DFT results

Calculations on an In atom (bonded to 5 O; 3.44 Å from the defect) at interstitial H (charge +1; as a hydroxyl; nearest metals Zn at 2.5 Å, In at 2.6 Å, Ga at 2.6 Å, Zn at 2.6 Å and Zn at 2.8 Å) in a-InGaZnO4 at a low density of 4.75 g/cm³ with DFT (r2SCAN) (remark: such values missed their lab check, which had only other elements; a learned potential made the glass; includes a lasting rearrangement of the glass) yield a quadrupole coupling C_Q of ¹¹⁵In of 368 MHz and a field-gradient asymmetry η of 0.55.